Calculated properties

At the r2SCAN+rVV10 level, a (11-20) slab of BaVF6 (space group R-3m) (3.7 Å film) shows an ionization energy of 6.03 eV.